O out-diffusion at the Al/Ru-terminated RuAl(110) surface, 8 O adatoms per cell (10.5 nm⁻²), the most weakly bound one resurfacing from its preferred site at most 2.15 Å deep to its preferred surface site while the rest remain adsorbed; rev-vdW-DF2 (remark: not checked against measurements; the saddle leads to a state with another adatom moved); overall activation barrier E_a (not ZPE-corrected) 0.45 eV; zero-point vibrational energy (ZPVE) correction to the barrier height -0.01 eV; preexponential factor A at 300 °C 5.6e+12 s⁻¹
a-Si3N4 with 4.3 NH2/nm² and 4.3 NH/nm², C atom (in a molecule with no bond to the surface; bonded to N and 2 C) of intact adsorbed aniline, 0.86 nm⁻² coverage; HSE06 ΔSCF on r2SCAN+rVV10 geometries (remark: not checked against measurements; one small patch, and a learned potential made the glass; the surface is metastable, as it has a lower form); C 1s CLS (ref. C bonded to N and 2 C in gaseous aniline) -1.42 eV
substrate-free Hf0.5Zr0.5O2 film with a thickness of 6 cation layers, cut parallel to the (100) plane of the polar Pca21 crystal, polar c axis, alternate Hf and Zr layers, 1 × 2 in-plane cell, bare surfaces, 1 Ba-for-Hf substitution and 1 O vacancy per 51 Å² cell, dopants in the next-to-outermost cation plane at the face that had the lower vacuum level before doping; one-shot HSE06 on r2SCAN+rVV10 orbitals and geometries (remark: the same calculation in r2SCAN+rVV10 missed its lab check; includes a lasting rearrangement of the host); Ba segregation energy relative to the film center, negative if favourable -0.846 eV per Ba
a-SiO2 after densification, reaction Si-O + HCl → Si-Cl + H-O of one molecule with one Si-O bond, a single typical 1.62 Å bond between the attacked Si (bound to 4 O) and the leaving O (bound to 2 Si, bond angle 137°); r2SCAN on r2SCAN+rVV10 geometries (remark: barely checked against measurements; the glass is a bond-switching model; probably about 0.2 eV too low, to judge by coupled cluster on molecules; the highest of 2 saddles); transition-state energy relative to the gas-phase molecule and pristine glass 2.93 eV; activation energy E_a from the lowest-energy pre-reaction state at the bond 1.24 eV
hydroxylated monoclinic HfO2(-111), with 2.3 terminal OH and 2.3 bridging OH per nm², after 3.1 exchanges per nm² of OH for Cl, one impact of a neutral 25 eV Ar atom, incident along the normal, on a line that passes 0.33 Å from Hf 1.4 Å below the top and 1.66 Å from O 0.9 Å below the top, slab at 0 K, depths below the host's highest atom, negative above it; r2SCAN molecular dynamics (remark: one trajectory, not a mean); kinetic energy (KE) of the substrate atoms at a simulation time of 1.2 fs 0.00 eV; kinetic energy (KE) of the substrate atoms at a simulation time of 7.1 fs 0.00 eV; kinetic energy (KE) of the substrate atoms at a simulation time of 13 fs 0.00 eV; kinetic energy (KE) of the substrate atoms at a simulation time of 18.9 fs 0.01 eV; kinetic energy (KE) of the substrate atoms at a simulation time of 24.9 fs 0.20 eV; kinetic energy (KE) of the substrate atoms at a simulation time of 30.1 fs 2.92 eV
Al7BN8 [#8], point defect Ba_{B}, atomically ordered alloy, growth limit most favourable to defect formation, barium and boron chemical potentials of -1.12 and -1.72 eV, respectively, measured from the elements; r2SCAN with HSE06 band edges (remark: the host itself is unstable; the chemical potentials are unsure; the defect may not keep this charge in a larger cell; an unsure finite-size correction; not checked against measurements); formation energy (charge +3, Fermi level at VBM) 2.25 eV
3C-silicon carbide, (N_{C} + Vac_{Si}) complex, 3C polytype, charge -1, spin 1, about C3v symmetry, nucleus: Si with 4 C at 1.87 to 1.89 Å, 4.64 Å from the atom with the most spin, mean of 3 alike; PBEsol on HSE06 geometries; net spin within the atom's Voronoi cell 0.004 electrons
pristine AlN (10-10) facet, C atom (in C2H5; bonded to 3 H and C) of reacted GaEt3 (split into C4H10Ga (on Al and N) and C2H5 (on Al)), 1.08 nm⁻² coverage; r2SCAN ΔSCF on r2SCAN+rVV10 geometries (remark: its lab check passed, but had no case like this; other products may be lower); C 1s BE (vs. E_vac of the adsorbate-free surface, one-point calibration to experiment) 289.32 eV
(2×1)-reconstructed Si(100) surface with each dimer atom capped by one F, Al atom (bonded to 2 C and Cl, and to F of the surface) of intact adsorbed AlMe2Cl, 0.85 nm⁻² coverage; r2SCAN on r2SCAN+rVV10 geometries (remark: at best metastable, as a reacted form is lower); Bader atomic charge q(Al) in the electronic ground state 2.32 e; q_Bader(Al) with the core hole (hole charge included) 2.42 e; number of electrons gained by the adsorbate on core-hole formation from Bader analysis, which overestimates the charge transfer 0.15
Ni2Al3 [#164], point defect Be_{Ni}, Δμ_i ≤ 0 and vacancy E_f ≥ 0 as the only bounds on the rich limits, no limits from other compounds; r2SCAN (remark: not checked against measurements); solution energy of Be under Ni-rich conditions, relative to bulk Be 1.33 eV; solution energy of Be under Al-rich conditions, relative to bulk Be -0.26 eV
reaction Ru(dmpd)* → Ru* + dmpd* on Ru(10-15) precovered with 13.3 O per nm², 1.35 nm² cell, dmpd: 2,4-dimethylpentadienyl; harmonic transition-state theory on optB88-vdW//rev-vdW-DF2 (remark: the same calculation in rev-vdW-DF2 missed its lab check on clean surfaces' barriers; the surface itself rearranges; the layer rearranges into a higher form than its reference, and a lower one may exist; the search may have missed a lower arrangement of the layer; only an estimate, as no saddle converged); log10 of the forward rate constant in s⁻¹ at 200 °C -18.5; log10 of the forward rate constant in s⁻¹ at 300 °C -13.0; log10 of the forward rate constant in s⁻¹ at 400 °C -9.1
amorphous In-Ga oxide (In:Ga = 1:5), O atom (bonded to 1 In and 2 Ga; 3.19 Å from the defect) at an O vacancy holding one H (charge -1; as H on metal; the missing O was bonded to 1 In and 2 Ga; nearest metals Ga at 1.4 Å, Ga at 1.6 Å, In at 2.4 Å, Ga at 2.8 Å and Ga at 3.4 Å); LAK on r2SCAN geometries (remark: such values missed their lab check; a learned potential made the glass; metals trap two of the electrons, and in HSE06 such forms are almost never as stable as charge +1); ¹⁷O quadrupolar coupling constant C_Q 5.39 MHz
dissociation of adsorbed O2 into 2 O adatoms on Ir(211) at an acetylacetonate coverage of 1.6 nm⁻², 1.82 nm² cell, acac: acetylacetonate; harmonic transition-state theory on rev-vdW-DF2 (remark: this method missed its lab check on clean surfaces' barriers; the layer has a lower arrangement that the search missed; the search may have missed a lower arrangement of the layer; no saddle was found on the path; may be too fast, as any rise to the separated fragments isn't counted); log10 of the site-normalized backward rate constant in s⁻¹ at unit coverages, 300 °C -9.8
rutile germanium dioxide, point defect Se_{O}; DD-RSH-CAM; FWHM at 300 K of the luminescence from hole capture by a centre of charge 0 0.65 eV
a Si dangling bond (backed by three Si) near the interface of HfO2 on Si(001), 0.7 Å into the Si from interface 2, the lower (001) face of Si against HfO2, total charge 0, reaction: Si-H + H′2 → Si-H′ + HH′; r2SCAN + harmonic transition-state theory (remark: one path at one site in one model; only H's modes are counted; no tunnelling; the same calculation in HSE06 missed its lab check); factor by which the forward reaction is faster with hydrogen than with deuterium at 125 °C 2.1; factor by which the forward reaction is faster with hydrogen than with deuterium at 400 °C 1.9; KIE (k_H/k_D) of the reverse reaction at 125 °C 2.7; KIE (k_H/k_D) of the reverse reaction at 400 °C 2.0
near-interface N_O with added H in a-SiO2/a-InGaZnO4 (model 2), 6.4 Å into the a-InGaZnO4 from interface 1; TASK (remark: one site in one model; a metastable level in HSE06; the glass itself may hold the carrier; the defect moves or rebonds away from this site; includes a wider rearrangement of the stack; an unsure charge correction; its depth differs with its charge; the same calculation in HSE06 missed its lab check); E_t − E_v (+5/+4), a-InGaZnO4 1.69 eV